Simulation summary

* CaCuAs2 (Pnma): r²SCAN ΔH_f -0.7 eV/atom
* hexagonal YbCuBi (P63mc): HSE06 calculated E_g 0.0 eV